Ir1 O2 [P4$_{2}$/mnm], La$_\text{Ir}$
functional: r2SCAN
remark: not checked against measurements
solution energy of La relative to bulk La and bulk Ir: -3.66 eV

diamond-cubic Ge [Fd-3m], As on Ge's site next to Sb on Ge's site, in its lowest form at each charge
functional: DD-r2SCAN
remark: the pair may not be bound
E(+2/0) - E$_{VBM}$: 0.38 eV
pressure coefficient of ε(+2/0) − E$_{V}$: -7 meV/GPa
pressure coefficient of E$_{C}$ − ε(+2/0): 56 meV/GPa

monoclinic-phase HfO$_{2}$(010) capacitor with W(110) electrodes and 5.6 excess O atoms per nm², O atom (bonded to 1 Hf at 2.06 Å and 3 W at 2.08 to 2.19 Å; 2.9 Å from the defect's centre; 1.3 Å outside the electrode's outer plane) at C on O's site (1.5 Å outside the electrode's outer plane) in a stack
functional: LAK ΔSCF on r2SCAN geometries
remark: atoms' shifts narrowly missed their lab check; one small model of the interface; the shift's zero is unsure by a few tenths of an eV
BE(O 1s) − mean BE(O 1s in defect-free monoclinic HfO$_{2}$(010), 3–5.5 Å from the metal): 0.36 eV

c-Si, In$_\text{Si}$-Pt$_\text{Si}$, in its lowest form at each charge
functional: HSE06
hydrostatic strain-induced shift in formation energy for charge state q = +1 at ΔV/V = -1.5%, with E$_{F}$ at the valence band maximum: 96 meV
hydrostatic strain-induced shift in formation energy for charge state q = +1 at ΔV/V = +1.5%, with E$_{F}$ at the valence band maximum: -94 meV
strain-induced change in formation energy of the defect in charge state +1 with the Fermi level at the valence band maximum, most favourable orientation, (001) biaxial strain of -2%: 226 meV
strain-induced change in formation energy of the defect in charge state +1 with the Fermi level at the valence band maximum, most favourable orientation, (001) biaxial strain of +2%: -16 meV
ΔE$_{form}$ (-1% strain, uniaxial stress ∥ [110], q = +1, E$_{F}$ at VBM, most stable orientation): 99 meV
ΔE$_{form}$ (+1% strain, uniaxial stress ∥ [110], q = +1, E$_{F}$ at VBM, most stable orientation): -9 meV

MoO$_{2}$F$_{2}$(ads) → MoOF$_{2}$(ads) + O(ads) on Mo(110) at a F precoverage of 10.7 nm⁻², 1.12 nm² cell
functional: rev-vdW-DF2
remark: this method missed its lab check on clean surfaces' barriers; the layer rearranges into a higher form than its reference, and a lower one may exist; the layer has a lower arrangement that the search missed; only an estimate, as no saddle converged
intrinsic activation energy of the surface step, from the adsorbed reactant: 0.25 eV

ferroelectric orthorhombic HfO$_{2}$, Mg$_\text{Hf}$-Si$_\text{Hf}$, charge -3, spin 1/2, about C1 symmetry, nucleus: O with 1 Si at 1.68 Å and 2 Hf at 2.17 to 2.21 Å, 1.68 Å from the atom with the most spin
functional: PBEsol on HSE06 geometries
remark: the electron may be partly the host's own
isotropic part of the ¹⁷O hyperfine tensor: -67.2 MHz
anisotropic ¹⁷O hyperfine coupling constant b (A∥ = a + 2b): -10.2 MHz
Voronoi atomic spin population ρ: 0.067 electrons

the reaction Ru(acac)2(CO)2(g) + 5 O2(g) → Ru(s) + 4 CO2(g) + 8 CO(g) + 7 H2(g), acac: acetylacetonate
functional: ωB97M-V with measured sublimation enthalpies
remark: this method missed its lab check
enthalpy of reaction at 298 K: -13.60 eV

5-layer stack of BN in Ab Ca Bc Cb Ba stacking, sites lettered from the bottom, anions in capitals
functional: rev-vdW-DF2
remark: not checked against measurements; this method probably binds layers somewhat too strongly
interlayer binding energy per interface: 21.29 meV/Å²

the reaction MoO2Br2* → MoO2Br* + Br* on Si-terminated tetragonal MoSi2(112) precovered with 12.1 O per nm², 1.24 nm² cell
functional: rev-vdW-DF2
remark: this method missed its lab check on clean surfaces' barriers; the surface itself rearranges; the layer rearranges into a higher form than its reference, and a lower one may exist; the layer has a lower arrangement that the search missed; may include a further rebuilding of the surface
E$_{a}$,rev (from separately adsorbed products): 2.15 eV

aqueous oxidation of the Si-H bond of Si-H on the dimer of a nine-atom cage cut from Si(100) and capped with H (a cluster model of silicon) by peracetic acid with HF, 3 further explicit waters, etchant at 1 mol/L, its parts already together, one-step oxidation
functional: ωB97M-V/SMD//B3LYP-D4
remark: this method missed its lab check
gas-phase electronic energy component of the Gibbs free energy of activation at 25 °C: 97.6 kJ mol⁻¹
continuum solvation contribution to the Gibbs energy of activation at 25 °C: -12.2 kJ mol⁻¹
vibrational zero-point term in the activation Gibbs energy at T = 25 °C: -7.6 kJ mol⁻¹
ΔH$_{therm}$ contribution to ΔG‡(25 °C): 1.6 kJ mol⁻¹
−TΔ‡S (25 °C): 54.0 kJ mol⁻¹

N diffusion along the coincidence interface of Cu(111) with bcc Ta(110), matched at 14:10 surface cells, rotated by 10.2°, Ta strained by 3.1% and -2.7%
functional: r2SCAN
remark: this method missed its lab check; an idealized interface; the defect probably lies lower away from the interface
diffusion barrier of interstitial N along [$\bar{1}$01]: 1.44 eV
diffusion barrier of interstitial N along [1$\bar{2}$1]: 1.44 eV

reaction CrOF$_{4}$(g) + e⁻ → CrOF$_{3}$⁻(g) + F(g)
functional: CCSD(T)//ωB97X-D3(BJ)
remark: not checked against measurements; some of this molecule's thresholds have a large triples correction
E$_{th}$ (thermochemical, 0 K): -1.94 eV

amorphous indium gallium zinc oxide with an atomic ratio of In:Ga:Zn = 1:3:6, Zn atom (bonded to 4 O; 2.78 Å from the defect) at interstitial H (charge -1; as a hydroxyl; nearest metals Ga at 2.3 Å, Zn at 2.3 Å, Zn at 2.6 Å, Zn at 2.7 Å and Zn at 2.8 Å)
functional: HSE06 on r2SCAN geometries
remark: such values missed their lab check; a learned potential made the glass; metals trap two of the electrons, and in HSE06 such forms are almost never as stable as charge +1
⁶⁷Zn C_Q: 26.0 MHz

one N atom on an unsupported h-BN monolayer with a 21.8° misorientation tilt boundary of five- and seven-membered rings bearing B–B bonds, the relaxed defect's two sides differ, and one is called the upper
functional: r2SCAN+rVV10
remark: bonds of the sheet break open; only between two bound sites, not for getting free; leaving the opening costs more; changing places with one of the sheet's atoms may be far easier
zero-point correction to the barrier to pass through the sheet from where it lands (from above): 0.01 eV

2H-MoS2 [P63/mmc], C on S's site next to Cl on S's site, 2H polytype, at the measured lattice, charge +1, C3v symmetry, local vibrational mode: the 2nd highest of 2, 2-fold degenerate
functional: r2SCAN
kinetic energy distribution (KED) fraction for the C atom in the defect: 0.93

the second transition state in the aqueous cleavage of the Si-Si bond of Si(OH)F-Si on an edge of a ten-atom cage cut from silicon and capped with H, as on a (100) face (a cluster model of silicon) by HF with H3O⁺, 3 further explicit waters, etchant at 1 mol/L, its parts already together, associative path; at this point: Si-Si breaks and H transfer
functional: ωB97M-V/SMD//B3LYP-D4
Si-Si WBO (bond to leaving group): 0.10
IAO-derived charge of the silicon center: 1.62 e
IAO charge q(Si) of the leaving atom: -0.42 e

gas-phase reaction Mo(MeCp)(CO)(NO) + Si(OH)(OSiH3)3 → MoH(OSi(OSiH3)3)(MeCp)(CO)(NO), second reactant: a molecular model of a lone silanol; surface modeled: silica
functional: ωB97X-D3(BJ)
remark: the path may end in a higher isomer of the product
H–O distance in the product (broken bond): 3.50 angstrom
H-O Mayer BO (cleaved bond, product): 0.00
Mo-H distance in the product (new bond): 1.69 angstrom
product Mayer bond order for the newly created Mo–H bond: 0.78
Mo-O distance in the product (new bond): 2.05 angstrom
product Mayer bond order for the newly created Mo–O bond: 0.66

gallium zinc oxide (amorphous, 1 Ga per 2 Zn), O atom (bonded to 1 Ga and 3 Zn; 2.88 Å from the defect) at an O vacancy holding one H (charge -1; as H on metal; the missing O was bonded to 1 Ga and 3 Zn; nearest metals Ga at 1.8 Å, Zn at 2.1 Å, Zn at 2.2 Å, Zn at 2.8 Å and Zn at 3.2 Å)
functional: LAK on r2SCAN geometries
remark: such values missed their lab check; a learned potential made the glass; metals trap two of the electrons, and in HSE06 such forms are almost never as stable as charge +1
oxygen-17 quadrupolar coupling C_Q: -2.36 MHz

gas-phase dissociative ionization e⁻ + PCl2(OtBu) → PCl(OtBu)⁺ + Cl + 2 e⁻
functional: CCSD(T)//ωB97X-D3(BJ)
remark: not checked against measurements
E$_{th}$ (thermochemical, 0 K): 10.50 eV

(10$\bar{1}$0)-oriented β-Si$_{3}$N$_{4}$ with 4.5 NH$_{2}$ and 4.5 NH surface species per nm², band of the Si-N stretch of NH2 bonded to Si (2 modes per cell) at the reacting site before the step N-H* + SiMe3(NMe2) → N-SiMe3* + HNMe2, 1.3 nm² cell
functional: r2SCAN+rVV10
remark: such values missed their lab check in r2SCAN+rVV10
harmonic freq. (intensity-weighted avg.): 841 cm^-1
harmonic wavenumber after deuteration (H → D): 806 cm^-1

antiferroelectric PbZrO$_{3}$, Ru$_\text{i}$
functional: HSE06
remark: a lower state may be missing; less sure for a partly filled d or f shell; an unsure finite-size correction; the host's gap is unsure; this method missed its lab check
E(+5/+4) - E$_{VBM}$: 0.69 eV
E$_{CBM}$ - E(+5/+4): 3.24 eV

amorphous In-Ga-Zn oxide (In:Ga:Zn = 3:1:1), In atom (bonded to 5 O at 2.06 to 2.26 Å), defect-free, quenched sample 7
functional: LAK on r2SCAN geometries
remark: such values missed their lab check, which had only other elements; a learned potential made the glass; the sign means little, as η is near 1
¹¹⁵In quadrupolar coupling constant C_Q: -119 MHz

bare wurtzite ZnO(10-10), F atom (bonded to 2 Zn of the surface) of reacted ClF3 (split into ClF2 (on O and Zn) and F (on Zn)), coverage 0.75 per nm²
functional: HSE06 ΔSCF on r2SCAN+rVV10 geometries
remark: its lab check passed, but had no case like this; other products may be lower
F 1s BE (vs. E$_{vac}$ of the adsorbate-free surface, one-point calibration to experiment): 688.76 eV

reaction Hf(NH2)CpCl2* → Hf(NH2)CpCl* + Cl* on Hf/N-terminated HfN(100)
functional: optB88-vdW//rev-vdW-DF2
remark: the same calculation in rev-vdW-DF2 missed its lab check
intrinsic activation energy of the surface step, from the adsorbed reactant: 0.29 eV